Computed values

[DFT (PBE)] ZrGa2-type TiAl2, -3.6% biaxial strain parallel to (001): density of states within about 0.2 eV of the Fermi level = 0.409 states/eV per atom, energy relative to the unstrained cell = 30.08 meV/atom, mean in-plane stress, positive in tension = -8.944 GPa
[PW91] δ-AuSn (space group P63/mmc): density of states within about 0.2 eV of the Fermi level = 0.335 states/eV per atom, mean Fermi velocity = 11.29 10⁵ m/s